Calculated properties

At the r²SCAN on HSE06 geometries level, the (Y$_{Zr}$ + H$_{i}$) complex in m-zirconium oxide (charge +1, spin 1/2, about C1 symmetry, nucleus: Zr with 7 O at 2.06 to 2.31 Å, 2.13 Å from the atom with the most spin) (remark: a lower, rearranged state exists; the isotropic part lacks core polarization; in a test radical the isotropic part was over 25% off the all-electron value) shows an axial ⁹¹Zr hyperfine coupling b (A∥ = a + 2b) of 0.31 MHz.